{"formula": "tetragonal molybdenum disilicide (MoSi2)", "sg": "#139", "case": "solute Mn atoms, rich limits set by the pure elements or spontaneous vacancies, ignoring other compounds", "xc": "RPBE on r²SCAN geometries", "remark": "the same calculation in r2SCAN missed its lab check; may not be converged with the cell's size; this route is in doubt", "Q (V_Mo mechanism, equilibrium, Mo-rich, from the most stable site) [eV]": 9.33, "activation energy for Mo-vacancy-mediated diffusion at equilibrium under Si-rich conditions, referenced to the most stable site [eV]": 7.89}
{"formula": "orthorhombic dimolybdenum carbide (Mo2C)", "sg": "#60", "case": "solute Sc atoms, rich limits set by the pure elements or spontaneous vacancies, ignoring other compounds", "xc": "optB86b-vdW on r²SCAN geometries", "remark": "the same calculation in r2SCAN missed its lab check", "Q (V_Mo mechanism, equilibrium, Mo-rich, from the most stable site) [eV]": 5.36, "activation energy for Mo-vacancy-mediated diffusion at equilibrium under C-rich conditions, referenced to the most stable site [eV]": 5.08}